Calculated properties

Q: What does LAK on r2SCAN geometries give for Zn2SnO4 (P4122) with F on 3.12% of the O sites (1.5×10²¹ cm⁻³) (periodic array of neutral dopants, site beside 3 Zn and 1 Sn, at the undoped r2SCAN lattice, site symmetry 1, no spin-orbit coupling) (remark: not checked against measurements; another form is close in energy, and other methods may prefer it)?
A: The Fermi level above the conduction band edge is 1.345 eV.

Q: What does HSE06 on r2SCAN geometries give for an O atom (bonded to 3 Ga; 3.49 Å from the defect) at an O vacancy holding two H (charge 0; as two H on metals; the missing O was bonded to 3 Ga; nearest metals Ga at 1.8 Å, Ga at 1.9 Å, Ga at 2.0 Å, Ga at 2.8 Å and Ga at 3.2 Å) in Ga2O3 with an amorphous structure (remark: such values missed their lab check; a learned potential made the glass)?
A: The quadrupole coupling C_Q of ¹⁷O is 7.51 MHz.

Q: What does r2SCAN ΔSCF give for an O atom (bonded to 3 Al at 1.75 to 1.80 Å; 2.6 Å from the defect's centre; 4.3 Å into the amorphous Al2O3 from the electrode's outer plane) at interstitial F (2.0 Å into the amorphous Al2O3 from the electrode's outer plane) in a stack of TaN(001)–amorphous Al2O3–TaN(001) junction with O added at an areal density of 4.8 nm⁻² (remark: atoms' shifts narrowly missed their lab check; one small model of the interface; the stack has a lower, rebuilt form; the shift's zero is unsure by a few tenths of an eV)?
A: The core-level O 1s binding-energy shift (relative to the mean line 3 to 5.5 Å from the metal in the amorphous Al2O3 without the defect) is 0.65 eV.

Q: What does HSE06 on r2SCAN geometries give for an O atom (bonded to 2 Ga and 1 Zn at 1.88 to 1.94 Å) in non-crystalline Ga-Zn oxide of metal composition Ga:Zn = 2:1 (sample 6, generated by quenching, no defect introduced) (remark: such values missed their lab check; a learned potential made the glass)?
A: The quadrupole coupling C_Q of ¹⁷O is 6.37 MHz.

Task: estimate the r2SCAN+rVV10 result for WS2 [P63/mmc, no. 194] (polytype 2H, shear plane (0001), shear direction [2-1-10], other σ_ij = 0) (remark: not checked against measurements).
Answer: engineering shear strain at the peak stress 7.0 %

Task: estimate the r²SCAN result for interstitial H near the interface of orthorhombic HfO2(100) on amorphous SiO2 (4.0 Å into the orthorhombic HfO2 from interface 2, bonded to 1 O at charge +1, bonded to 3 Hf at charge -1) (remark: one site in one model; shallow levels aren't counted).
Answer: stable charge with the Fermi level at the VBM of orthorhombic HfO2 1 e and stable charge with the Fermi level at the CBM of orthorhombic HfO2 -1 e

Q: What does HSE give for B on O's site in MgZnO2 [Pmc21] (an ordered alloy, on the 2a site with 2 Mg + 2 Zn neighbours at a mean 1.98 Å, with the pure elements as reservoirs) (remark: not checked against measurements)?
A: The formation energy with Fermi level in mid gap is 4.36 eV, the most stable charge with Fermi level in mid gap is 3 e, the formation energy with Fermi level at valence band top (charge +3) is -1.44 eV, the formation energy with Fermi level at valence band top (charge +2) is 1.30 eV and the formation energy with Fermi level at valence band top (charge +1) is 4.13 eV.

Q: What does DD-RSH-CAM give for Ba incorporated on the La sublattice in A-type La2O3 (remark: r2SCAN misplaces the host's 4f levels; the carriers may be the host's own; a charge may not be stable; the host's gap may be too wide; this method missed its lab check)?
A: The transition level above valence band (+2/+1) is 1.33 eV and the transition level below conduction band (+2/+1) is 4.91 eV.

Q: What does r2SCAN on r2SCAN+rVV10 geometries give for an N atom (bonded to 2 C and Hf) of adsorbed HfCp(NMe2)3 (with a ligand detached from its metal) on bare AlN(10-10) (coverage 0.59 per nm²) (remark: partly dissociated, with a bond stretched by over 18%; at best metastable, as a reacted form is lower)?
A: The Bader charge of N (ground state) is -1.28 e, the Bader charge of N (with the core hole, counting its charge) is -1.20 e and the adsorbate's gain of Bader electrons with the core hole (which overstates the charge transfer) is 0.26.

Task: estimate the rev-vdW-DF2 result for a bilayer of BiTeI (Te-Bi-I from the bottom) on BiTeI (I-Bi-Te from the bottom) in AcB AcB stacking (stacking listed bottom to top, anions in uppercase) (remark: not checked against measurements).
Answer: interlayer shear mode of rigid layers 16.7 cm-1 and interlayer breathing mode of rigid layers 21.5 cm-1

Q: What does HSE06 on r2SCAN geometries give for an O atom (bonded to 1 Ga and 2 Zn at 1.81 to 1.98 Å) (the lower in coupling of 2 such) in non-crystalline Ga-Zn oxide of metal composition Ga:Zn = 1:2 (sample 4, generated by quenching, no defect introduced) (remark: such values missed their lab check; a learned potential made the glass)?
A: The quadrupole coupling C_Q of ¹⁷O is 4.75 MHz.

Q: What does transition-state theory on r2SCAN+rVV10 give for the reaction O-Cr(C5H5)* + H2O → O-Cr(OH)* + CpH (co-reactant's ligand exchange; following O-H* + CrCp2 → O-Cr(C5H5)* + CpH; the grafted Cr is bonded to one O and one OH of the surface) on α-cristobalite SiO2(101) with 4.9 single Si-OH groups per nm² (A = 1.63 nm² per surface cell) (remark: this method missed its lab check on barriers; a lower path may exist; the products lie above the transition state)?
A: The log10 of the rate of crossing the barrier in s⁻¹ (from the gas at 1 Torr, per free site, 100 °C) is 0.4, the log10 of the rate of crossing the barrier in s⁻¹ (from the gas at 1 Torr, per free site, 200 °C) is 0.5, the log10 of the rate of crossing the barrier in s⁻¹ (from the gas at 1 Torr, per free site, 300 °C) is 0.6, the log10 of the rate of crossing the barrier in s⁻¹ (from the gas at 1 Torr, per free site, 400 °C) is 0.6, the log10 of the rate constant of crossing the barrier in s⁻¹ (from the adsorbed state, 100 °C) is 0.7 and the log10 of the rate constant of crossing the barrier in s⁻¹ (from the adsorbed state, 200 °C) is 3.0.

Q: What does r²SCAN give for an O atom (bonded to 3 In at 2.08 to 2.15 Å) in amorphous In-Zn oxide (In:Zn = 5:1) (defect-free, quenched sample 6) (remark: such values missed their lab check; a learned potential made the glass; the sign means little, as η is near 1)?
A: The quadrupole coupling C_Q of ¹⁷O is 2.67 MHz and the field-gradient asymmetry η is 0.91.

Q: What does rev-vdW-DF2 give for NH2 on CH2CHCH2-precovered Ir(211) (1.8 CH2CHCH2/nm²) (in-plane cell area 1.09 nm²)?
A: The net Bader charge on the adsorbate is -0.26 e, the work function change on adsorption is -0.20 eV and the highest harmonic wavenumber of the adsorbate is 3452 cm-1.

Task: estimate the r2SCAN+rVV10 result for SiH3(NiPr2) adsorbed on bare monoclinic HfO2(001) (coverage 0.95 per nm², reacted: split into SiC6H16N (on Hf and O) and H (on Hf), 1 Si-H bond opened) (remark: not checked against measurements; the surface is metastable, as it has a lower form; other products may be lower).
Answer: reactive adsorption energy from the gas (negative if exothermic) -2.68 eV

Q: What does LAK on r2SCAN geometries give for an O atom (bonded to 3 In; 2.71 Å from the defect) at interstitial H (charge -1; as H on metal; nearest metals In at 1.9 Å, In at 2.0 Å, Zn at 2.9 Å, In at 3.1 Å and In at 3.1 Å) in non-crystalline In-Zn oxide of metal composition In:Zn = 2:1 (remark: such values missed their lab check; a learned potential made the glass; usually not the lowest form at this charge)?
A: The quadrupole coupling C_Q of ¹⁷O is 3.33 MHz.

Task: estimate the binary-encounter-Bethe (BEB) theory on Hartree-Fock orbitals with an ωB97M-V threshold result for gaseous MnCp(CO)2(PF3) (name: dicarbonyl(cyclopentadienyl)(trifluorophosphine)manganese) (remark: not checked against measurements; its ionization threshold is unsure).
Answer: total electron-impact ionization cross section at 50 eV 20.1 Å², total electron-impact ionization cross section at 70 eV 22.6 Å², total electron-impact ionization cross section at 100 eV 23.3 Å², total electron-impact ionization cross section at 200 eV 20.2 Å², total electron-impact ionization cross section at 500 eV 12.8 Å² and total electron-impact ionization cross section at 1000 eV 7.99 Å²

Q: What does PW6B95-D3(BJ)//ωB97X-D3(BJ) give for the gas-phase protolysis Co(EtCp)2 + CH3OH → Co(CH3O)(EtCp) + EtCpH (EtCpH: 1-ethylcyclopentadiene) (remark: the same calculation in ωB97M-V missed its lab check on transition metals' reaction enthalpies)?
A: The reaction enthalpy at 298 K is 104.9 kJ/mol.

Task: estimate the DD-PBE0 on r2SCAN geometries result for a single Ca impurity atom in a borosilicate glass of composition four B to 15 Si (defect charge +2, ensemble average over cells) (remark: not checked against measurements; the glass is a bond-switching model).
Answer: barrier to migrate 10 Å from its lowest site 1.12 eV

Task: estimate the PBE0-D3(BJ) on r2SCAN+rVV10 geometries result for the reaction Al-O + HBr → Al-Br + H-O of one molecule with one Al-O bond in amorphous-phase Al3O3N (mean of representative bonds, n = 3) (remark: the same calculation in r2SCAN+rVV10 missed its lab check on reaction energies; a learned potential made the glass; the search is unsure in glasses with a metal; many such bonds gave no path; at some sites the attacked bond doesn't fully break; at some sites it includes a lasting rearrangement of the glass).
Answer: reaction energy (from the free gas and the empty glass, negative if favourable) 2.96 eV

Q: What does DD-PBE0 on HSE06 geometries give for the N–N complex (N_O–N_O) in m-ZrO2 (charge +2, spin 1, on the O site with 3 Zr at a mean 2.09 Å and the O site with 3 Zr at a mean 2.09 Å, about C1 symmetry, nucleus: O with 3 Zr at 2.07 to 2.12 Å, 2.67 Å from the atom with the most spin) (remark: the ground state is unsure)?
A: The isotropic ¹⁷O hyperfine coupling a is -3.95 MHz, the axial ¹⁷O hyperfine coupling b (A∥ = a + 2b) is -2.03 MHz, the quadrupole coupling eQVzz/h of ¹⁷O is -0.90 MHz and the net spin on the atom (in its Voronoi cell) is 0.023 electrons.

Task: estimate the r²SCAN result for an In atom (bonded to 6 O; 3.74 Å from the defect) at an O vacancy (charge +2; the missing O was bonded to 2 In and 2 Zn; nearest metals Zn at 2.2 Å, In at 2.5 Å, Zn at 2.6 Å, In at 2.7 Å and Zn at 3.6 Å) in a-In–Ga–Zn–O with cation ratio In:Ga:Zn = 3:1:1 (remark: such values missed their lab check, which had only other elements; a learned potential made the glass; the sign means little, as η is near 1).
Answer: quadrupole coupling C_Q of ¹¹⁵In 170 MHz and field-gradient asymmetry η 0.93

Q: What does r²SCAN give for the Hf–O complex (Hf_Al–O_i) in sapphire (Al2O3) (charge -1, atom: O with 3 Al at 1.87 to 2.01 Å, 1 Hf at 1.98 Å and 4 O at 2.14 to 2.42 Å, part of the defect)?
A: The Bader charge of O (ground state) is -1.51 e and the change in the Bader charge of O (from the perfect crystal) is 0.16 e.

Q: What does rev-vdW-DF2 give for N at a subsurface interstitial site of the Si/Ti-terminated Ti5Si3(0001) surface (N coverage 4.2 atoms/nm² (2 per cell), most weakly bound atom at its most stable subsurface site within 2.15 Å of the surface, the rest staying adsorbed)?
A: The vibrational frequency of N in the fixed host (lowest of three modes) is 488 cm⁻¹, the vibrational frequency of N in the fixed host (middle of three modes) is 490 cm⁻¹ and the vibrational frequency of N in the fixed host (highest of three modes) is 507 cm⁻¹.

Q: What does PBE0-D3(BJ) on r2SCAN+rVV10 geometries give for the reaction Si-H + CH3OH → Si-OCH3 + H2 of one molecule with one Si-H bond in hydrogenated amorphous silicon, with 10% H (modelled as H12Si108) (at one 1.5 Å bond picked as typical, with the attacked Si bonded to H at 1.50, Si at 2.38, Si at 2.39 and Si at 2.41 Å, and the leaving H to 1 Si) (remark: a learned potential made the glass)?
A: The theoretical gap of the cell at Γ (before the molecule comes) is 2.23 eV, the theoretical gap of the cell at Γ (with the molecule beside it, before it reacts) is 2.23 eV, the theoretical gap of the cell at Γ (at the transition state) is 2.29 eV and the theoretical gap of the cell at Γ (in the product) is 2.25 eV.

Q: What does PBEsol on r2SCAN geometries give for rhenium interstitial in amorphous WSi2 (relaxed from the largest voids, site-averaged) (remark: the same calculation in r2SCAN missed its lab check; a learned potential made the glass; other atoms move most in some hops; single hops understate the barrier to diffusion)?
A: The barrier of the easiest single hop is 1.64 eV and the solution energy at the easiest hop's saddle (against bulk Re) is 1.02 eV.

Q: What does HSE give for the O–S complex (O_N–S_N) in c-BN (charge +1, spin 1/2, about Cs symmetry, nucleus: S with 4 B at 1.70 to 1.79 Å, part of the defect, 1.7 Å from the atom with the most spin) (remark: this charge is never the stable one; the isotropic part lacks core polarization)?
A: The isotropic ³³S hyperfine coupling a is -14.3 MHz and the axial ³³S hyperfine coupling b (A∥ = a + 2b) is -0.76 MHz.

Task: estimate the r2SCAN+rVV10 result for the reaction H(surface) + HI(g) → I(surface) + H2(g) on H-terminated 4H-SiC(000-1) (one H per top C) with 3.1 H per nm² replaced by I (surface area of 0.98 nm² per cell) (remark: this method missed its lab check on metals; on the hexagonally stacked one of this polytype's two terraces).
Answer: mean reaction energy (from zero up to this coverage) 0.27 eV and mean reaction energy (from 1.0 per nm² up to this coverage) 0.28 eV

Task: estimate the r2SCAN+rVV10 + transition-state theory with a kT/h prefactor result for a regular Si-Si bond near the interface of SiO2 on relaxed Si0.5Ge0.5(001) (0.7 Å into the Si0.5Ge0.5 from interface 2, total charge 0, reaction: Si-Si + H2 → Si-H + H-Si) (remark: one path at one site in one model; not checked against measurements).
Answer: log10 of the zero-point-corrected forward rate per second (at 125 °C) -12.0, log10 of the zero-point-corrected forward rate per second (at 400 °C) -1.6, log10 of the zero-point-corrected reverse rate per second (at 125 °C) 0.2 and log10 of the zero-point-corrected reverse rate per second (at 400 °C) 5.6

Q: What does collision-limit rate theory on CCSD(T)//ωB97X-D3(BJ) give for the gas-phase ligand exchange TiHCpCl2 + BH3 → TiH2CpCl + BH2Cl (remark: not checked against measurements; no saddle was found, and the real rate may be far lower; the pair may be trapped as a complex)?
A: The log10 of an upper bound on the rate constant in cm³ molecule⁻¹ s⁻¹ (100 °C, high-pressure limit) is -22.2, the log10 of an upper bound on the rate constant in cm³ molecule⁻¹ s⁻¹ (200 °C, high-pressure limit) is -19.2, the log10 of an upper bound on the rate constant in cm³ molecule⁻¹ s⁻¹ (300 °C, high-pressure limit) is -17.3 and the log10 of an upper bound on the rate constant in cm³ molecule⁻¹ s⁻¹ (400 °C, high-pressure limit) is -15.9.

Q: What does r2SCAN+rVV10 give for rutile GeO2 with 0.9 substitutions per nm² (2 F for one O) on its originally clean (110) facet (surface area of 1.07 nm² per cell) (remark: from a provisional projection; sensitive to the slab's thickness)?
A: The mean ICOHP of the intact back bonds to O before the modification (surface Ge bonded to 1 F of the added atoms) is -5.55 eV and the mean ICOHP of the intact back bonds to O after the modification (surface Ge bonded to 1 F of the added atoms) is -5.73 eV.

Q: What does LAK on r2SCAN geometries give for an In atom (bonded to 5 O; 3.52 Å from the defect) at an O vacancy holding one H (charge -1; as H on metal; the missing O was bonded to 4 In; nearest metals In at 2.0 Å, In at 2.1 Å, In at 2.3 Å, In at 2.4 Å and In at 3.8 Å) in non-crystalline In-Ga oxide of metal composition In:Ga = 1:1 (remark: such values missed their lab check, which had only other elements; a learned potential made the glass; it may ionize in a larger cell; metals trap two of the electrons, and in HSE06 such forms are almost never as stable as charge +1)?
A: The quadrupole coupling C_Q of ¹¹⁵In is 158 MHz.